## CHOH adsorbed on PF3-precovered Ru(0001) with 2.9 PF3 per nm², 1.02 nm² cell
rev-vdW-DF2 results
remark: an adsorbed state may be short-lived
shortest adsorbate-to-substrate C–Ru bond distance: 2.07 Å
shortest adsorbate-to-substrate O–Ru bond distance: 2.21 Å
length of the C–H bond in the adsorbed state: 1.10 Å
length of the C–O bond in the adsorbed state: 1.45 Å
length of the O–H bond in the adsorbed state: 0.98 Å

## Al/Ru-terminated RuAl(110) with adsorbed CH2CN
rev-vdW-DF2 results
shortest adsorbate-to-substrate C–Ru bond distance: 2.09 Å
shortest adsorbate-to-substrate N–Al bond distance: 1.87 Å
shortest adsorbate-to-substrate N–Ru bond distance: 2.10 Å
length of the C–H bond in the adsorbed state: 1.09 Å
r(C–C) within the adsorbate: 1.42 Å
length of the C–N bond in the adsorbed state: 1.32 Å